Relaxed structures from a DFT study of Si on Ge's site next to a vacancy of Ge in Ge (Fd-3m)

They can include metastable forms and reference structures, such as a clean host or a free molecule. Learned potentials proposed many of the starting structures, and made any amorphous part.

A periodic cell (Ge214Si, charge -3, net moment 1 μB), relaxed in HSE06:
215
Lattice="-16.9712 0.0001 0 -0.0001 16.9732 0 0 0 -16.9735" pbc="T T T"
Ge -16.272 0.706 -16.267
Ge -10.602 0.711 -16.267
Ge -4.943 0.706 -16.266
Ge -13.446 3.545 -16.262
Ge -7.758 3.557 -16.265
Ge -2.121 3.565 -16.263
Ge -10.609 6.371 -16.265
Ge -4.868 6.449 -16.297
Ge -13.468 9.192 -16.27
Ge -7.751 9.195 -16.263
Ge -16.341 11.945 -16.348
Ge -10.609 12.016 -16.267
Ge -13.447 14.84 -16.275
Ge -7.769 14.841 -16.263
Ge -2.124 14.819 -16.271
Ge -16.326 6.432 -16.197
Ge -4.885 11.96 -16.206
Ge -1.023 8.009 -15.204
Ge -3.314 10.284 -15.216
Ge -12.028 2.122 -14.856
Ge -6.36 2.123 -14.851
Ge -0.712 2.132 -14.855
Ge -14.87 4.972 -14.868
Ge -9.193 4.954 -14.851
Ge -12.035 7.786 -14.858
Ge -14.907 10.605 -14.867
Ge -9.184 10.603 -14.856
Ge -12.033 13.427 -14.855
Ge -6.341 13.415 -14.87
Ge -0.71 13.379 -14.869
Ge -14.86 16.255 -14.855
Ge -9.191 16.259 -14.857
Ge -3.529 16.252 -14.859
Ge -3.53 4.988 -14.839
Ge -6.331 7.783 -14.839
Ge -16.383 9.119 -13.573
Ge -2.191 11.894 -13.581
Ge -2.052 6.444 -13.525
Ge -4.87 9.256 -13.528
Ge -13.46 12.002 -13.457
Ge -16.286 14.827 -13.457
Ge -13.444 0.703 -13.442
Ge -7.776 0.703 -13.44
Ge -2.123 0.705 -13.443
Ge -16.267 3.55 -13.439
Ge -10.611 3.537 -13.439
Ge -4.942 3.547 -13.448
Ge -13.449 6.367 -13.44
Ge -7.77 6.371 -13.447
Ge -10.609 9.193 -13.443
Ge -7.764 12.019 -13.441
Ge -10.611 14.843 -13.443
Ge -4.946 14.836 -13.443
Ge -0.729 4.981 -12.056
Ge -14.906 7.8 -12.084
Ge -3.536 7.777 -12.083
Ge -6.332 10.585 -12.059
Ge -0.722 10.59 -12.1
Ge -3.513 13.375 -12.09
Ge -14.858 2.123 -12.029
Ge -9.192 2.122 -12.025
Ge -3.535 2.126 -12.027
Ge -12.027 4.957 -12.026
Ge -6.36 4.954 -12.025
Ge -9.189 7.78 -12.027
Ge -12.033 10.605 -12.031
Ge -14.861 13.426 -12.035
Ge -9.19 13.428 -12.03
Ge -12.026 16.261 -12.028
Ge -6.356 16.259 -12.027
Ge -0.711 16.254 -12.032
Ge -16.271 0.704 -10.613
Ge -10.609 0.705 -10.612
Ge -4.946 0.706 -10.609
Ge -13.442 3.539 -10.61
Ge -7.775 3.539 -10.61
Ge -2.116 3.55 -10.622
Ge -16.271 6.371 -10.63
Ge -10.609 6.368 -10.608
Ge -4.934 6.381 -10.629
Ge -13.465 9.183 -10.637
Ge -7.763 9.198 -10.624
Ge -2.126 9.189 -10.65
Ge -16.29 11.997 -10.645
Ge -10.61 12.016 -10.614
Ge -4.943 12.015 -10.632
Ge -13.444 14.843 -10.617
Ge -7.775 14.845 -10.611
Ge -2.132 14.819 -10.641
Ge -12.024 2.123 -9.196
Ge -6.359 2.125 -9.191
Ge -0.713 2.127 -9.199
Ge -14.859 4.961 -9.201
Ge -9.189 4.955 -9.19
Ge -3.535 4.959 -9.201
Ge -12.035 7.785 -9.201
Ge -6.355 7.78 -9.202
Ge -0.716 7.786 -9.211
Ge -14.866 10.603 -9.211
Ge -9.186 10.603 -9.2
Ge -3.528 10.599 -9.211
Ge -12.026 13.432 -9.198
Ge -6.353 13.428 -9.203
Ge -0.712 13.421 -9.211
Ge -14.855 16.261 -9.198
Ge -9.191 16.263 -9.197
Ge -3.53 16.251 -9.203
Ge -13.439 0.706 -7.781
Ge -7.776 0.707 -7.778
Ge -2.122 0.709 -7.779
Ge -16.27 3.545 -7.779
Ge -10.607 3.539 -7.778
Ge -4.943 3.546 -7.775
Ge -13.446 6.371 -7.775
Ge -7.768 6.372 -7.775
Ge -2.122 6.374 -7.779
Ge -16.275 9.193 -7.781
Ge -10.605 9.193 -7.779
Ge -4.941 9.194 -7.78
Ge -13.447 12.016 -7.788
Ge -7.77 12.017 -7.781
Ge -2.122 12.012 -7.781
Ge -16.272 14.841 -7.787
Ge -10.608 14.848 -7.782
Ge -4.944 14.842 -7.776
Ge -14.853 2.126 -6.366
Ge -9.19 2.125 -6.362
Ge -3.529 2.138 -6.351
Ge -12.022 4.957 -6.363
Ge -6.351 4.963 -6.35
Ge -0.709 4.963 -6.354
Ge -14.864 7.783 -6.352
Ge -9.177 7.786 -6.352
Ge -12.03 10.604 -6.366
Ge -6.352 10.607 -6.355
Ge -0.713 10.603 -6.35
Ge -14.859 13.428 -6.364
Ge -9.188 13.434 -6.367
Ge -3.533 13.424 -6.353
Ge -12.023 16.265 -6.364
Ge -6.358 16.266 -6.364
Ge -0.712 16.258 -6.365
Ge -3.526 7.79 -6.349
Ge -16.268 0.708 -4.952
Ge -10.608 12.019 -4.954
Ge -13.44 14.848 -4.951
Ge -10.606 0.709 -4.947
Ge -4.943 0.712 -4.946
Ge -13.44 3.543 -4.946
Ge -7.772 3.543 -4.945
Ge -2.125 3.569 -4.918
Ge -16.287 6.384 -4.92
Ge -10.604 6.372 -4.945
Ge -4.937 6.378 -4.922
Ge -13.451 9.202 -4.936
Ge -7.748 9.192 -4.92
Ge -2.12 9.197 -4.912
Ge -16.267 12.02 -4.932
Ge -4.933 12.001 -4.921
Ge -7.772 14.848 -4.947
Ge -2.114 14.838 -4.937
Ge -12.021 2.128 -3.532
Ge -6.352 2.133 -3.528
Ge -0.708 2.127 -3.532
Ge -14.856 4.958 -3.529
Ge -9.182 4.962 -3.528
Ge -3.508 5.015 -3.468
Ge -12.028 7.781 -3.532
Ge -6.306 7.807 -3.473
Ge -0.704 7.803 -3.468
Ge -14.879 10.591 -3.501
Ge -9.19 10.608 -3.534
Ge -3.515 10.613 -3.47
Ge -12.022 13.433 -3.534
Ge -6.358 13.433 -3.53
Ge -0.726 13.41 -3.503
Ge -14.855 16.266 -3.534
Ge -9.187 16.268 -3.533
Ge -3.534 16.261 -3.532
Ge -13.44 0.712 -2.119
Ge -7.77 0.712 -2.117
Ge -2.121 0.707 -2.116
Ge -10.603 3.545 -2.116
Ge -16.282 3.553 -2.112
Ge -4.939 3.558 -2.111
Ge -13.451 6.381 -2.108
Ge -7.758 6.376 -2.111
Ge -10.608 9.195 -2.117
Ge -13.445 12.023 -2.122
Ge -7.766 12.008 -2.115
Ge -16.264 14.842 -2.122
Ge -10.605 14.849 -2.12
Ge -4.936 14.838 -2.11
Ge -2.167 6.492 -1.98
Ge -4.834 9.151 -1.988
Ge -16.341 9.276 -2.023
Ge -2.04 11.948 -2.026
Ge -14.859 2.13 -0.707
Ge -9.181 2.134 -0.703
Ge -3.527 2.133 -0.699
Ge -12.028 4.958 -0.707
Ge -6.325 4.991 -0.685
Ge -0.697 4.995 -0.691
Ge -14.897 7.778 -0.708
Ge -9.183 7.788 -0.699
Ge -12.035 10.603 -0.703
Ge -6.327 10.62 -0.696
Ge -14.876 13.411 -0.695
Ge -9.187 13.43 -0.707
Ge -3.537 13.391 -0.712
Ge -12.023 16.266 -0.705
Ge -6.358 16.261 -0.708
Ge -0.713 16.253 -0.703
Si -3.342 7.991 -0.42
Ge -0.989 10.331 -0.414

A periodic cell (Ge214Si, charge -2, net moment 2 μB), relaxed in HSE06:
215
Lattice="-16.9712 0.0001 0 -0.0001 16.9732 0 0 0 -16.9735" pbc="T T T"
Ge -16.27 0.707 -16.267
Ge -10.607 0.708 -16.267
Ge -4.943 0.707 -16.267
Ge -13.463 3.565 -16.261
Ge -7.749 3.566 -16.272
Ge -2.121 3.567 -16.266
Ge -10.607 6.372 -16.267
Ge -4.824 6.491 -16.325
Ge -13.468 9.195 -16.267
Ge -7.748 9.195 -16.266
Ge -16.393 11.894 -16.327
Ge -10.607 12.017 -16.267
Ge -13.466 14.821 -16.275
Ge -7.75 14.824 -16.261
Ge -2.121 14.819 -16.267
Ge -16.375 6.483 -16.217
Ge -4.832 11.912 -16.217
Ge -1.004 8.068 -15.057
Ge -3.247 10.312 -15.057
Ge -12.032 2.133 -14.858
Ge -6.356 2.131 -14.856
Ge -0.712 2.134 -14.859
Ge -14.903 5.007 -14.87
Ge -9.184 4.959 -14.856
Ge -3.523 5.005 -14.856
Ge -12.034 7.787 -14.86
Ge -6.309 7.792 -14.856
Ge -14.903 10.603 -14.857
Ge -9.18 10.604 -14.859
Ge -12.031 13.43 -14.856
Ge -6.308 13.384 -14.87
Ge -0.713 13.384 -14.857
Ge -14.857 16.257 -14.856
Ge -9.181 16.255 -14.858
Ge -3.528 16.254 -14.86
Ge -4.938 3.561 -13.459
Ge -7.753 6.377 -13.459
Ge -2.077 6.443 -13.491
Ge -16.344 9.153 -13.497
Ge -4.872 9.238 -13.491
Ge -2.163 11.943 -13.497
Ge -13.457 12.01 -13.456
Ge -16.277 14.83 -13.455
Ge -13.44 0.707 -13.445
Ge -7.773 0.708 -13.445
Ge -2.121 0.708 -13.447
Ge -10.606 3.541 -13.445
Ge -16.271 3.555 -13.444
Ge -13.453 6.374 -13.444
Ge -10.607 9.194 -13.447
Ge -7.76 12.016 -13.444
Ge -10.608 14.847 -13.445
Ge -4.941 14.835 -13.444
Ge -14.883 7.793 -12.05
Ge -3.522 13.404 -12.05
Ge -14.855 2.128 -12.034
Ge -9.192 2.123 -12.028
Ge -3.533 2.134 -12.038
Ge -12.027 4.958 -12.034
Ge -6.358 4.956 -12.028
Ge -0.718 4.982 -12.047
Ge -9.18 7.782 -12.038
Ge -3.542 7.773 -12.04
Ge -12.031 10.607 -12.036
Ge -6.333 10.597 -12.047
Ge -0.701 10.615 -12.043
Ge -14.855 13.432 -12.029
Ge -9.186 13.432 -12.034
Ge -12.022 16.266 -12.029
Ge -6.357 16.261 -12.034
Ge -0.709 16.257 -12.036
Ge -16.268 0.706 -10.62
Ge -10.607 0.708 -10.612
Ge -4.944 0.711 -10.621
Ge -13.437 3.539 -10.615
Ge -7.775 3.54 -10.615
Ge -2.119 3.551 -10.624
Ge -16.266 6.369 -10.616
Ge -10.604 6.37 -10.621
Ge -4.945 6.37 -10.609
Ge -13.45 9.193 -10.625
Ge -7.764 9.196 -10.624
Ge -2.121 9.195 -10.629
Ge -16.268 12.019 -10.61
Ge -10.608 12.019 -10.62
Ge -4.946 12.02 -10.616
Ge -13.438 14.849 -10.615
Ge -7.775 14.85 -10.615
Ge -2.123 14.837 -10.625
Ge -12.023 2.124 -9.196
Ge -6.36 2.122 -9.199
Ge -0.71 2.125 -9.204
Ge -14.852 4.954 -9.197
Ge -9.192 4.955 -9.199
Ge -3.535 4.952 -9.195
Ge -12.024 7.783 -9.204
Ge -6.363 7.78 -9.195
Ge -0.711 7.785 -9.201
Ge -14.85 10.609 -9.196
Ge -9.19 10.605 -9.204
Ge -3.53 10.604 -9.201
Ge -12.021 13.434 -9.199
Ge -6.361 13.435 -9.197
Ge -0.707 13.437 -9.196
Ge -14.853 16.267 -9.199
Ge -9.19 16.265 -9.196
Ge -3.532 16.264 -9.204
Ge -13.438 0.708 -7.78
Ge -7.775 0.708 -7.78
Ge -2.121 0.709 -7.779
Ge -16.266 3.535 -7.783
Ge -10.607 3.54 -7.78
Ge -4.947 3.536 -7.777
Ge -13.435 6.369 -7.781
Ge -7.779 6.368 -7.777
Ge -2.121 6.369 -7.781
Ge -16.267 9.195 -7.78
Ge -10.606 9.194 -7.779
Ge -4.946 9.195 -7.781
Ge -13.434 12.021 -7.778
Ge -7.779 12.021 -7.783
Ge -2.121 12.02 -7.78
Ge -10.607 14.849 -7.78
Ge -16.266 14.854 -7.778
Ge -4.946 14.852 -7.781
Ge -14.853 2.122 -6.362
Ge -9.19 2.124 -6.364
Ge -3.532 2.127 -6.354
Ge -12.021 4.955 -6.361
Ge -6.361 4.954 -6.362
Ge -0.707 4.952 -6.365
Ge -14.853 7.78 -6.362
Ge -9.187 7.783 -6.354
Ge -3.53 7.785 -6.36
Ge -12.024 10.605 -6.356
Ge -6.363 10.608 -6.365
Ge -0.71 10.605 -6.36
Ge -14.852 13.435 -6.363
Ge -9.193 13.434 -6.362
Ge -3.535 13.434 -6.362
Ge -12.023 16.265 -6.364
Ge -6.36 16.267 -6.361
Ge -0.71 16.263 -6.356
Ge -16.268 0.709 -4.941
Ge -10.607 0.708 -4.949
Ge -4.945 0.707 -4.941
Ge -13.438 3.54 -4.946
Ge -7.775 3.539 -4.945
Ge -2.122 3.553 -4.934
Ge -16.273 6.369 -4.946
Ge -10.608 6.37 -4.941
Ge -4.946 6.369 -4.944
Ge -13.45 9.197 -4.936
Ge -7.761 9.193 -4.934
Ge -2.121 9.195 -4.934
Ge -16.266 12.021 -4.944
Ge -10.606 12.019 -4.941
Ge -4.946 12.014 -4.946
Ge -13.437 14.85 -4.945
Ge -7.775 14.849 -4.946
Ge -2.119 14.837 -4.936
Ge -12.022 2.123 -3.532
Ge -6.357 2.129 -3.526
Ge -0.709 2.131 -3.525
Ge -14.854 4.957 -3.532
Ge -9.186 4.957 -3.526
Ge -3.524 4.986 -3.509
Ge -12.03 7.782 -3.526
Ge -6.329 7.792 -3.509
Ge -0.701 7.782 -3.515
Ge -14.881 10.597 -3.512
Ge -9.184 10.607 -3.525
Ge -3.533 10.615 -3.515
Ge -12.027 13.432 -3.526
Ge -6.358 13.433 -3.532
Ge -0.719 13.406 -3.512
Ge -14.855 16.26 -3.526
Ge -9.191 16.266 -3.532
Ge -3.533 16.258 -3.526
Ge -13.441 0.71 -2.115
Ge -7.773 0.707 -2.116
Ge -2.121 0.707 -2.113
Ge -10.607 3.542 -2.116
Ge -16.28 3.561 -2.108
Ge -4.942 3.555 -2.115
Ge -13.455 6.378 -2.107
Ge -7.76 6.373 -2.115
Ge -2.166 6.452 -2.058
Ge -4.863 9.15 -2.058
Ge -16.342 9.244 -2.064
Ge -10.607 9.195 -2.113
Ge -2.072 11.945 -2.064
Ge -13.454 12.016 -2.116
Ge -7.754 12.007 -2.108
Ge -16.27 14.833 -2.116
Ge -10.604 14.846 -2.115
Ge -4.937 14.832 -2.107
Ge -14.86 2.134 -0.705
Ge -9.18 2.134 -0.703
Ge -3.529 2.134 -0.701
Ge -12.03 4.959 -0.705
Ge -6.306 5.008 -0.69
Ge -0.715 5.004 -0.701
Ge -14.899 7.79 -0.71
Ge -9.18 7.786 -0.701
Ge -12.034 10.603 -0.701
Ge -6.31 10.6 -0.701
Ge -14.911 13.376 -0.688
Ge -9.181 13.427 -0.705
Ge -3.526 13.388 -0.71
Ge -12.033 16.254 -0.702
Ge -6.356 16.258 -0.705
Ge -0.713 16.253 -0.701
Si -3.32 7.995 -0.581
Ge -1.03 10.286 -0.503

A periodic cell (Ge214Si, charge -1, net moment 1 μB), relaxed in HSE06:
215
Lattice="-16.9712 0.0001 0 -0.0001 16.9732 0 0 0 -16.9735" pbc="T T T"
Ge -2.057 9.296 -16.368
Ge -2.143 14.677 -16.449
Ge -16.283 0.677 -16.283
Ge -10.603 0.706 -16.272
Ge -4.936 0.683 -16.285
Ge -13.449 3.526 -16.271
Ge -7.761 3.533 -16.272
Ge -2.121 3.534 -16.273
Ge -16.265 6.377 -16.271
Ge -10.613 6.351 -16.264
Ge -4.932 6.384 -16.27
Ge -13.428 9.191 -16.264
Ge -7.807 9.178 -16.251
Ge -16.296 11.974 -16.341
Ge -10.608 12.022 -16.267
Ge -4.926 12.019 -16.332
Ge -13.437 14.843 -16.272
Ge -7.774 14.845 -16.275
Ge -3.516 16.168 -14.953
Ge -12.024 2.119 -14.857
Ge -6.348 2.109 -14.86
Ge -0.71 2.106 -14.866
Ge -9.184 4.943 -14.853
Ge -14.858 4.95 -14.856
Ge -3.53 4.955 -14.857
Ge -6.363 7.779 -14.852
Ge -0.714 7.822 -14.894
Ge -14.859 10.608 -14.876
Ge -3.528 10.606 -14.897
Ge -12.021 13.437 -14.852
Ge -6.344 13.427 -14.885
Ge -0.71 13.405 -14.912
Ge -14.854 16.258 -14.862
Ge -9.188 16.263 -14.856
Ge -12.018 7.774 -14.846
Ge -9.204 10.606 -14.842
Ge -2.126 0.654 -13.492
Ge -2.114 6.387 -13.459
Ge -4.932 9.197 -13.456
Ge -7.761 12.016 -13.454
Ge -2.122 12.017 -13.465
Ge -16.282 14.834 -13.471
Ge -4.936 14.836 -13.464
Ge -13.439 0.702 -13.444
Ge -7.769 0.703 -13.443
Ge -16.271 3.53 -13.443
Ge -10.606 3.533 -13.441
Ge -4.94 3.533 -13.443
Ge -13.442 6.363 -13.436
Ge -7.772 6.362 -13.435
Ge -16.265 9.199 -13.45
Ge -10.613 9.192 -13.424
Ge -13.445 12.021 -13.448
Ge -10.601 14.848 -13.439
Ge -14.852 2.12 -12.026
Ge -9.189 2.119 -12.027
Ge -3.526 2.099 -12.046
Ge -6.356 4.948 -12.02
Ge -12.02 4.951 -12.024
Ge -0.709 4.959 -12.032
Ge -14.858 7.783 -12.023
Ge -9.184 7.781 -12.016
Ge -3.53 7.784 -12.028
Ge -12.032 10.609 -12.017
Ge -6.347 10.608 -12.032
Ge -0.711 10.612 -12.033
Ge -14.866 13.432 -12.037
Ge -9.177 13.434 -12.031
Ge -3.525 13.43 -12.035
Ge -12.023 16.262 -12.027
Ge -6.347 16.26 -12.037
Ge -0.71 16.252 -12.041
Ge -16.271 0.703 -10.617
Ge -10.606 0.705 -10.613
Ge -4.939 0.703 -10.612
Ge -13.436 3.537 -10.609
Ge -7.775 3.536 -10.609
Ge -2.12 3.536 -10.609
Ge -16.271 6.37 -10.602
Ge -10.606 6.369 -10.606
Ge -4.94 6.37 -10.605
Ge -13.449 9.199 -10.598
Ge -7.761 9.199 -10.606
Ge -2.121 9.201 -10.607
Ge -16.274 12.024 -10.608
Ge -10.599 12.024 -10.61
Ge -4.939 12.023 -10.609
Ge -13.449 14.849 -10.619
Ge -7.762 14.848 -10.614
Ge -2.12 14.846 -10.61
Ge -12.02 2.122 -9.195
Ge -6.355 2.125 -9.198
Ge -0.709 2.113 -9.186
Ge -14.852 4.954 -9.192
Ge -9.189 4.954 -9.192
Ge -3.526 4.974 -9.172
Ge -12.024 7.785 -9.191
Ge -6.348 7.787 -9.181
Ge -0.71 7.793 -9.179
Ge -14.865 10.615 -9.179
Ge -9.177 10.612 -9.187
Ge -3.524 10.619 -9.182
Ge -12.03 13.437 -9.202
Ge -6.348 13.438 -9.187
Ge -0.711 13.436 -9.182
Ge -14.858 16.264 -9.196
Ge -9.183 16.266 -9.203
Ge -3.529 16.263 -9.188
Ge -13.441 0.711 -7.783
Ge -7.772 0.711 -7.783
Ge -2.111 0.683 -7.755
Ge -16.271 3.545 -7.775
Ge -10.606 3.54 -7.778
Ge -4.939 3.54 -7.775
Ge -13.439 6.371 -7.774
Ge -7.769 6.37 -7.775
Ge -10.603 9.2 -7.778
Ge -4.936 9.212 -7.755
Ge -13.444 12.028 -7.771
Ge -7.76 12.03 -7.763
Ge -16.264 14.85 -7.767
Ge -4.934 14.848 -7.763
Ge -10.612 14.855 -7.795
Ge -2.126 6.42 -7.727
Ge -16.283 9.21 -7.749
Ge -2.122 12.031 -7.748
Ge -14.858 2.123 -6.363
Ge -9.183 2.13 -6.365
Ge -3.529 2.116 -6.362
Ge -12.023 4.954 -6.361
Ge -6.347 4.964 -6.359
Ge -0.71 4.968 -6.351
Ge -14.854 7.79 -6.357
Ge -9.188 7.784 -6.363
Ge -12.025 10.61 -6.364
Ge -9.203 13.441 -6.376
Ge -12.016 16.273 -6.373
Ge -6.362 16.268 -6.367
Ge -3.516 7.881 -6.267
Ge -6.34 10.62 -6.33
Ge -0.699 10.647 -6.306
Ge -14.857 13.439 -6.345
Ge -3.523 13.45 -6.319
Ge -0.718 16.217 -6.317
Ge -10.612 0.723 -4.954
Ge -10.608 12.025 -4.952
Ge -13.428 14.858 -4.957
Ge -7.805 14.868 -4.967
Ge -16.264 0.695 -4.949
Ge -4.934 0.691 -4.947
Ge -13.448 3.547 -4.948
Ge -7.762 3.541 -4.947
Ge -2.12 3.537 -4.945
Ge -16.282 6.399 -4.934
Ge -10.601 6.366 -4.947
Ge -4.936 6.391 -4.935
Ge -13.437 9.199 -4.942
Ge -7.774 9.202 -4.944
Ge -4.918 12.031 -4.884
Ge -16.296 12.091 -4.88
Ge -2.143 9.376 -4.776
Ge -2.045 14.738 -4.837
Ge -6.394 13.462 -3.561
Ge -12.03 2.13 -3.536
Ge -6.348 2.115 -3.538
Ge -0.711 2.11 -3.535
Ge -14.866 4.965 -3.532
Ge -9.177 4.958 -3.533
Ge -3.525 4.962 -3.529
Ge -12.021 7.78 -3.536
Ge -6.344 7.812 -3.526
Ge -0.71 7.839 -3.505
Ge -14.863 10.617 -3.543
Ge -9.195 10.614 -3.532
Ge -12.024 13.438 -3.537
Ge -14.857 16.245 -3.538
Ge -3.523 16.22 -3.55
Ge -9.204 16.277 -3.54
Ge -3.447 10.945 -3.193
Ge -0.888 13.14 -3.24
Ge -16.297 14.78 -2.19
Ge -13.444 0.699 -2.127
Ge -7.759 0.69 -2.129
Ge -2.122 0.676 -2.13
Ge -16.274 3.535 -2.123
Ge -10.599 3.537 -2.123
Ge -4.939 3.536 -2.122
Ge -13.445 6.376 -2.12
Ge -7.761 6.381 -2.115
Ge -2.122 6.393 -2.116
Ge -10.608 9.194 -2.121
Ge -16.296 9.269 -2.073
Ge -4.926 9.26 -2.118
Ge -13.442 12.024 -2.123
Ge -7.772 12.023 -2.122
Ge -4.918 14.785 -2.131
Ge -10.608 14.852 -2.125
Ge -3.447 13.093 -1.044
Si -0.786 10.771 -0.869
Ge -14.865 2.106 -0.714
Ge -9.177 2.114 -0.712
Ge -3.524 2.109 -0.719
Ge -12.032 4.944 -0.709
Ge -6.346 4.96 -0.707
Ge -0.711 4.96 -0.711
Ge -14.859 7.804 -0.707
Ge -9.204 7.769 -0.705
Ge -3.528 7.824 -0.705
Ge -12.023 10.611 -0.71
Ge -6.396 10.584 -0.683
Ge -14.863 13.444 -0.717
Ge -9.195 13.433 -0.713
Ge -6.34 16.231 -0.719
Ge -0.699 16.206 -0.746
Ge -12.025 16.264 -0.71
